When the dissociation of SiF2(NH2)2⁺ into SiF2(NH2)⁺ and NH2 in the gas phase is calculated with ωB97M-V//ωB97X-D3(BJ) (remark: not checked against measurements), the dissociation energy at 0 K is 2.80 eV. When Al(acac)(CH3) adsorbed on Mo(110) (acac: acetylacetonate) is calculated with rev-vdW-DF2 (remark: this method missed its lab check), the formation energy (against Al(s), CH4(g), H2O(g) and H2(g)) is 1.21 eV. When the gas-phase abstraction Ru(dmpd)2 + OH → Ru(CH3C(CH2)CHC(CH2)CH2)(dmpd) + H2O (dmpd: 2,4-dimethylpentadienyl) is calculated with ωB97M-V//ωB97X-D3(BJ), the Eckart tunneling factor at the highest transition state (100 °C) is 1, the Eckart tunneling factor at the highest transition state (200 °C) is 1, the Eckart tunneling factor at the highest transition state (300 °C) is 1 and the Eckart tunneling factor at the highest transition state (400 °C) is 1. When a C atom (bonded to 2 C and S, and to W of the surface) of intact adsorbed PhSH on bare W(110) (coverage 0.88 per nm²) is calculated with r2SCAN ΔSCF on r2SCAN+rVV10 geometries (remark: its lab check passed, but had no case like this; at best metastable, as a reacted form is lower), the core-level C 1s binding energy (from the Fermi level, calibrated to one measured line) is 284.69 eV. When HfI4 adsorbed at the bare (110) facet of RuO2 (coverage 0.85 per nm², reacted: split into HfI3 (on O and Ru) and I (on Ru), 1 Hf-I bond opened) is calculated with r2SCAN+rVV10 (remark: this method missed its lab check; the slab's magnetism is unchecked; the slab's magnetism is probably much exaggerated; other products may be lower), the reactive adsorption energy from the gas (negative if exothermic) is -5.16 eV. We ran r2SCAN+rVV10 on the band of the umbrella of SiH3 bonded to Ge (2 modes per cell) at the reacting site after the step Si2H6(g) → SiH3* + SiH3* (at the two atoms of one dimer (bare Ge and bare Ge)) on Si(001)-(2×1) surface terminated with hydrogen except at the reaction site (2.4 nm² cell) (remark: the product may have lower forms) and found that its harmonic wavenumber (intensity-weighted mean) is 854 cm-1 and its harmonic wavenumber with D in place of H is 633 cm-1. We ran DFT (PBEsol) on a cluster of 5 tungsten atoms on an octahedrally coordinated (1T) HfS2 monolayer (unreacted with the surface) (remark: the same calculation in r2SCAN+rVV10 missed its lab check; rests on an intact structure that is metastable against reacting with the surface; the flat form isn't level) and found that its energy of the heaped or upright form less the flat-lying form is -2.35 eV. We ran r2SCAN+rVV10 on the reaction O-H* + MoO2Br2 → O-MoO2Br* + HBr at a full inhibitor layer of (dimethylamino)trimethylsilane (bound by SiMe3(NMe2) + H* → SiC3H9* + C2H7N; 2.8 per nm²), less one molecule per cell, on a-SiO2 with a surface OH coverage of 4.1 per nm² (1.45 nm² cell) (remark: one patch of a glass that a learned potential made; the slab has a lower form) and found that its reacting H-Br distance at the transition state is 1.63 Å, its reacting Mo-O distance at the transition state is 2.04 Å, its reacting O-H distance at the transition state is 1.30 Å and its reacting Mo-Br distance at the transition state is 3.02 Å.